Simulation summary

r2SCAN+rVV10 run on Fe2WCSn in P4/mmm finished: magnetic moment per atom = 0.8 μ_B/atom